First-principles data

TiMoS$_4$ [P$\bar{3}$m1, no. 164]
functional: rev-vdW-DF2
E$_f$: -1.15 eV/atom

Ba2SbO2(AsO4) [Cc]
functional: DFT-HSE06
E$_f$: -2.14 eV/atom